Calculated properties

When interstitial H near the interface of SiO2 on Si0.75Ge0.25(110) strained to Si (1.3 Å into the amorphous SiO2 from interface 1, bonded to 1 O at charge +1, bonded to 1 Si at charge -1) is calculated with DFT-HSE06 (remark: one site in one model), the M_tot (spin) for charge state +1 is 0.00 μ_B, the shortest bond distance from the H atom, to a neighbouring O, charge state +1 is 0.988 Å and the IAO partial charge on H (charge state +1) is 0.42 e.
We ran DFT-r2SCAN on a free-standing 0.92 nm diameter [10-10] nanowire of Al₃Ir [P6₃/mmc] (32 atoms per unit cell, composition Al₂₄Ir₈, T = 300 K, transport along the wire axis) (remark: not checked against measurements; partly reconstructed from the ideal cut) and found that its ballistic conductance is 3.00 G₀, its area-specific ballistic conductance G_bal/A is 0.352 ×10¹⁵ S/m², its specific ballistic conductance (G/A) divided by its bulk value is 1.51 and its conductivity ratio σ/σ_bulk assuming equal, constant relaxation times is 0.838.
When the reaction Rh(acac)(cod)* → Rh(acac)* + cod* on Rh(211) precovered with 4.5 Si per nm² (1.78 nm² cell, acac: acetylacetonate, cod: 1,5-cyclooctadiene) is calculated with optB88-vdW//rev-vdW-DF2 (remark: the same calculation in rev-vdW-DF2 missed its lab check on clean surfaces' barriers; the clean surface was searched harder than the layer; DFT didn't follow the whole path; it binds differently on the clean surface), the E_TS(covered) − E_TS(clean), both relative to the gas phase is 0.82 eV.
We ran RPBE on r²SCAN geometries on Zr on Hf's site at the coherent twin boundary through the cations on (111) in hafnium nitride [Fm-3m] (remark: not checked against measurements; the reference site may not be converged) and found that its E_seg at the site nearest the fault plane, negative for binding is -0.022 eV.
When S on O's site in α-Ga2O3 [R-3c] is calculated with r²SCAN with HSE06 band edges (remark: an unsure finite-size correction; the host's gap may be too narrow), the (5+/4+) thermodynamic transition level above the valence band edge is 1.51 eV, the (5+/4+) thermodynamic transition level below the conduction band edge is 3.12 eV, the (4+/0) thermodynamic transition level above the valence band edge is 1.86 eV and the (4+/0) thermodynamic transition level below the conduction band edge is 2.78 eV.
We ran optB88-vdW//rev-vdW-DF2 on the reaction 54/5 CuAl(s) + Al(CH3CH(CH2)CH3)3(g) → 6/5 Cu9Al4(s) + 7/4 Al4C3(s) + 27/4 CH4(g) (remark: this method missed its lab check, putting depositions too far uphill) and found that its electronic energy of reaction is -3.90 eV, its Δ_rG at 200 °C, p_i = 1 bar for every gas is -7.84 eV, its Δ_rG at 300 °C, p_i = 1 bar for every gas is -8.53 eV and its Δ_rG at 400 °C, p_i = 1 bar for every gas is -9.22 eV.
We ran ωB97M-V/C-PCM//B3LYP-D4 on Si–O bond cleavage in SiF₃-OGa(OH)₂(H₂O) (gallium silicate cluster model) by OH⁻ in aqueous solution (3 additional explicit waters, etchant concentration 1 mol/L, associative mechanism, alternative to the lowest-energy path located) (remark: this method missed its lab check; the metal has fewer neighbors than in many solids, so may react far more easily than its film; the metal may hold too few waters; forms with a further bridge, which can be much lower, were left out) and found that its overall free-energy barrier ΔG‡ (25 °C, largest climb from the reactants or any earlier minimum) is 36.8 kJ/mol.
When the reaction CHCHCHCHCHO* + O* → CHCHCHCHCO* + OH* on Pt(111) is calculated with rev-vdW-DF2 (remark: this method missed its lab check), the barrier height from the separately adsorbed reactants is 1.20 eV.
We ran DFT-r2SCAN on Ge on La's site in hexagonal La2O3 [P-3m1] (net spin 1 μB at charge -2 and 0 μB at charge -3) (remark: one charge is never the lowest (negative U); it has rearranged away from the named sites; this method missed its lab check) and found that its (2-/3-) thermodynamic transition level above the valence band edge is 3.47 eV and its (2-/3-) thermodynamic transition level below the conduction band edge is 0.76 eV.
When the Au(100) surface carrying 17.8 adsorbed chlorine atoms per nm², with no termination before adsorption (1.34 nm² slab cell) is calculated with r²SCAN+rVV10 (remark: a lower structure may exist; a rebuilt layer, which a real surface needn't reach), the number of cleaved back bonds in the supercell is 53.
We ran HSE06-D3(BJ)//r²SCAN+rVV10 with a CCSD(T) cluster correction on the reaction O-Ge(OEt)3* + H2O → O-Ge(OH)(OEt)2* + EtOH (co-reactant's ligand exchange; following O-H* + Ge(OEt)4 → O-Ge(OEt)3* + EtOH; the grafted Ge is bonded to one O of the surface) on (101)-oriented alpha-cristobalite SiO₂ with a silanol number of 4.9 OH/nm2 (all single silanols) (A_cell = 1.63 nm²) (remark: not checked against measurements) and found that its ΔE_ads of the pre-reaction complex (negative when bound) is -0.74 eV, its reaction energy from separated reactants to separated products is 0.39 eV, its reaction energy ΔE from non-interacting reactants to adsorbed products, desorption not included is -0.45 eV and its volatile by-product desorption energy is 0.85 eV.
When gaseous Rh(CH3C(O)O)Cl2 is calculated with ωB97M-V//ωB97X-D3(BJ), the singlet–triplet gap (E_S − E_T) is 7.2 kJ/mol.
When an O atom (bonded to 3 In and 1 Zn at 2.09 to 2.38 Å) in amorphous In-Zn-O with In:Zn = 2:1 (melt-quench model no. 7, without defects) is calculated with HSE06 on r²SCAN geometries (remark: such values missed their lab check; a learned potential made the glass), the C_Q(¹⁷O) is 4.06 MHz.
We ran r²SCAN molecular dynamics on one impact of a neutral 50 eV Xe atom on bare monoclinic HfO2(-111) (incident along the normal, on a line that passes 0.80 Å from O 1.2 Å below the top and 1.59 Å from Hf 1.2 Å below the top, slab at 0 K) (remark: not checked against measurements; one trajectory, not a mean) and found that its reflected Xe kinetic energy is 3.23 eV, its E_out/E_in for reflected Xe is 6.5 %, its θ_f (scattered Xe, from normal) is 12 degrees and its deflection angle of the reflected Xe from its incoming direction is 168 degrees.
We ran DFT-PBEsol on an interstitial Ag atom (Agᵢ) in cubic scandium oxide (at the global minimum of its migration energy profile) (remark: a rival form or path lies close; not checked against measurements) and found that its P_min (q = +1, E_F at VBM), lowest principal value of the elastic dipole tensor P_ij (P > 0 for expansion) is 13.6 eV, its intermediate principal component of the defect elastic dipole in charge state +1, Fermi energy at the valence-band maximum, positive for a defect that expands the host is 16.9 eV and its maximum eigenvalue of the elastic dipole tensor P_ij for q = +1 and E_F = E_VBM (positive = expansive) is 16.9 eV.
We ran DFT-HSE06 on a C–Ca defect pair (CO–CaZr) in monoclinic zirconia [P2₁/c] (charge -1, spin 1/2, on the O site with 3 Zr at a mean 2.09 Å, about C1 symmetry, nucleus: Ca with 6 O at 2.21 to 2.42 Å, part of the defect, 2.99 Å from the atom with the most spin) (remark: the isotropic part lacks core polarization) and found that its ⁴³Ca Fermi contact coupling is 0.65 MHz and its anisotropic ⁴³Ca hyperfine constant b (A∥ = a + 2b) is -0.08 MHz.
We ran DFT-r2SCAN on H trapped at a vacancy of Ta in tantalum disilicide [P6₂22] (hydrogen with 2 Si and 1 Ta in its coordination shell) and found that its minimum H-Si distance is 1.77 Å, its minimum H-Ta distance is 1.87 Å and its off-centre distance of hydrogen from the closest ideal tantalum site (vacated) is 1.69 Å.
We ran HSE06 on r²SCAN geometries on an H atom (of a hydroxyl; nearest O at 1.027 and 1.44 Å; its O has In at 2.11 Å (which has 5 O), In at 2.25 Å (4 O), In at 2.46 Å (5 O)) at interstitial H (charge -1; as a hydroxyl; nearest metals In at 2.5 Å, In at 2.7 Å, In at 2.8 Å, In at 2.9 Å and In at 2.9 Å) in amorphous In₂O₃ (a-In₂O₃) (remark: such values missed their lab check, which had only other elements; a learned potential made the glass; it may ionize in a larger cell; metals trap two of the electrons, and in HSE06 such forms are almost never as stable as charge +1; includes a lasting rearrangement of the glass) and found that its quadrupolar coupling C_Q(²H) is 0.140 MHz and its EFG tensor asymmetry is 0.07.
We ran PBEsol on HSE06 geometries on a N–H defect pair (N_P–Hᵢ) in zinc blende indium phosphide (charge 0, spin 1/2, about C3v symmetry, nucleus: N with 1 H at 1.03 Å and 3 In at 2.23 Å, part of the defect, 3.35 Å from the atom with the most spin) and found that its a_iso(¹⁴N) is 55.9 MHz, its dipolar hyperfine coupling T of ¹⁴N (A∥ = A_iso + 2T) is 2.48 MHz, its ¹⁴N nuclear quadrupole coupling constant is 0.08 MHz and its net spin within the atom's Voronoi cell is 0.055 electrons.
When Pt(MeCp)Me3 adsorbed on Si(111), with one Cl on each top Si atom (molecularly adsorbed at 0.87 per nm²) is calculated with r²SCAN+rVV10, the shortest nonbonded H···Cl distance between adsorbate H and surface Cl is 2.84 Å.
When the band of the rock of CH3 bonded to N (mixed with the antisymmetric N-C stretch of CH3 bonded to N; the lower in wavenumber of 2 such; 12 modes per cell) at the reacting site after the step Hf(NMe2)4 → Hf(NMe2)3* + NMe2* on clean AlN(10-10) slab (0.9 nm² per periodic cell) is calculated with DFT-PBEsol (remark: not checked against measurements; the product may have lower forms; rough, from few k-points), the in-plane IR intensity per cell (x + y) is 350 km/mol.
When an ordered monolayer of the phosphonic acid C2H7O3P (R-PO(OH)2 → RPO3H* + ½ H2, R = ethyl) on bare (111)-oriented iridium surface (4.49 molecules/nm², 2 per cell) is calculated with optB88-vdW on rev-vdW-DF2 geometries (remark: not checked against measurements; a thicker slab probably binds a little more strongly), the grafting energy per molecule from the vapour onto the ungrafted surface (favourable when negative) is -1.52 eV.
We ran DFT-r2SCAN on a substitutional Zn impurity at the N site (ZnN) in dititanium nitride [P4₂/mnm] (element-rich limits at μ_i = μ_i(pure element) or where a vacancy formation energy reaches zero, other compounds neglected) (remark: not checked against measurements) and found that its defect formation energy of dissolved Zn, Ti-rich chemical potentials, bulk Zn reference is 3.00 eV and its defect formation energy of dissolved Zn, N-rich chemical potentials, bulk Zn reference is 7.41 eV.
We ran RPBE on a near-interface V_O at Si(001)/SiO₂, interface model 2 (1.4 Å into the Si from interface 1, total charge 0, reaction: Si-Si + H2S → Si-SH + H-Si) (remark: one path at one site in one model; may include a change elsewhere in the stack; not checked against measurements) and found that its initial-state energy relative to the isolated neutral site and gas-phase H₂S is 1.69 eV, its saddle-point energy relative to the neutral site and H₂S at infinite separation is 2.73 eV and its energy of the final state with respect to the neutral site plus free H₂S is 1.19 eV.
When wurtzite Al₀.₆₇Sc₀.₃₃N co-doped with Hf on 8.33% of cation sites and C on 8.33% of anion sites (zero stress, one Al₂₈Sc₁₆Hf₄C₄N₄₄ special quasirandom structure (SQS)) is calculated with HSE06 on r²SCAN+rVV10 geometries (remark: this method missed its lab check), the computed bandgap (counting any defect levels) is 3.2 eV.
When O interstitial near the interface of SiO₂ and Si₀.₅Ge₀.₅(001) strained to Si (d = 1.7 Å from interface 1 into Si₀.₅Ge₀.₅, q = 0: 2 Si neighbours, q = -2: 3 Si neighbours) is calculated with DFT-HSE06 (remark: one site in one model; a metastable level; its depth differs with its charge; this method missed its lab check; includes rebonding), the vertical transition level relative to the valence band maximum of Si₀.₅Ge₀.₅, q = -1 → -2 is 0.95 eV, the E_relax after vertical transition (-1 → -2) is 0.44 eV and the mass-weighted atomic displacement on charge capture or emission, ΔQ (-1/-2) is 5.1 amu^½ Å.
When gaseous Ru(PhEt)(cod) (name: (1,5-cyclooctadiene)(ethylbenzene)ruthenium) is calculated with binary-encounter-Bethe (BEB) theory on G0W0 levels//ωB97X-D3(BJ) (remark: not checked against measurements), the maximum total electron-impact ionization cross section is 52.1 Å² and the peak position of the electron-impact ionization cross section is 70 eV.
When the gas-phase protolysis Ru(OH)Cl(CO)3 + H2O → Ru(OH)2(CO)3 + HCl is calculated with ωB97M-V//ωB97X-D3(BJ) (remark: this method missed its lab check on transition metals' reaction enthalpies), the ΔH_r(T = 298 K) is 90.2 kJ/mol, the Gibbs free energy of reaction at 100 °C and 1 bar is 91.1 kJ/mol, the Gibbs free energy of reaction at 200 °C and 1 bar is 91.1 kJ/mol, the Gibbs free energy of reaction at 300 °C and 1 bar is 90.9 kJ/mol and the Gibbs free energy of reaction at 400 °C and 1 bar is 90.5 kJ/mol.
When the elementary step CH₃CH₂CH₂CH₃* → CH₃CH₂CH₂CH₂* + H* at the Co/Si-terminated (110) surface of CoSi₂ is calculated with harmonic transition-state theory on RPBE//rev-vdW-DF2 (remark: the reactant is unbound in this method, so this means little), the lg(k_fwd/s⁻¹) at 200 °C is 0.6, the lg(k_fwd/s⁻¹) at 300 °C is 2.6 and the lg(k_fwd/s⁻¹) at 400 °C is 4.0.
We ran DFT-r2SCAN on a Ga atom (bonded to 4 O; 2.94 Å from the defect) at interstitial H (charge -1; as H on metal; nearest metals Ga at 1.6 Å, Ga at 2.5 Å, Zn at 2.6 Å, Ga at 2.9 Å and Ga at 3.1 Å) in amorphous Ga-Zn-O with Ga:Zn = 2:1 (remark: not checked against measurements; a learned potential made the glass; usually not the lowest form at this charge; without the cell's charged background, about 0.2 eV higher per unit of positive charge; with the core hole its sign may differ) and found that its Ga 1s binding energy shift in the initial-state approximation, relative to the Ga mean in the pristine film is 0.09 eV and its initial-state Ga 1s core-level shift (CLS) from the same atom's binding energy in the pristine structure is -0.07 eV.
When the reaction P-O + H2S → P-SH + H-O of one molecule with one P-O bond in borophosphosilicate glass with three B and two P to 14 Si (modelled as Si28B6P4O75) (at one 1.57 Å bond picked for a low transition state and for a low product, with the attacked P bonded to 4 O, and the leaving O to 1 P and 1 Si at an angle of 151° to the bond) is calculated with r²SCAN+rVV10 (remark: the glass is a bond-switching model; the highest of 2 saddles; a higher saddle may lie on the way), the computed E_g(Γ) at the transition state is 5.10 eV.
When GaP (F-43m) with S replacing 1.56% of the P atoms (3.9×10²⁰ cm⁻³) (periodically repeated neutral dopants, lattice constants fixed at the undoped r2SCAN values, no SOC) is calculated with DFT-r2SCAN (remark: not checked against measurements), the height of the L valley above the bottom of the conduction band in the pure host is 0.184 eV, the change in L-valley energy upon doping, measured from the conduction band edge is 0.017 eV, the position of the Γ conduction-band minimum relative to E_c before doping is 0.486 eV and the Γ-valley energy relative to the conduction band edge (doped minus undoped) is -0.068 eV.